DFT results

compound, symmetry, case, functional, remark, result
NaBa3RuO6, "R-3c, rhombohedral", "cesium-for-barium substitution, 1 in 12", DD-RSH-CAM, not the ground state, calculated maximum gap around the Fermi energy 2.442 eV; calculated gap between the highest occupied and lowest unoccupied levels 0.766 eV; total spin magnetic moment of the cell 11 μ_B; highest spin moment of any atom 1.992 μ_B
SrV2O6, C2/c, -, r2SCAN-L, -, calculated lowest direct band-gap energy E_dir 3.305 eV